Calculated properties

triclinic Cd3Hg2ZnTe6 (space group No. 1), neutral Zn on the Cd site (ZnCd) (site 2 of 3), 36-atom cell, from the pure elements by SevenNet-l3i5+D3(BJ) (machine-learned potential) => defect formation enthalpy ΔHf -0.05 eV
triclinic Hf2Zr2SnS10 (space group No. 2), neutral Sn on the Zr site (SnZr), 30-atom cell, from the pure elements by r2SCAN (remark: doubtful: it includes the strain energy of another functional's geometry) => defect formation enthalpy ΔHf 4.15 eV
monoclinic Ca3LaTi4O12 (space group No. 6) by r2SCAN => DOS within ~0.4 eV of EF 0.214 states/eV per atom
CdSbI (space group P21/m), sheet, 2 layers by r²SCAN+D3(BJ) => VBM depth below vacuum 5.23 eV